## Sb4S3Te3 in No. 12
r²SCAN+D3(BJ) results
unit cell dimension a: 20.63 Å
unit-cell edge length b: 4.083 Å
lattice parameter c: 6.934 Å
mass density: 5.508 g/cm3
average nearest-neighbor distance ⟨dNN⟩: 2.756 Å
conventional unit cell angle β: 94.30 degrees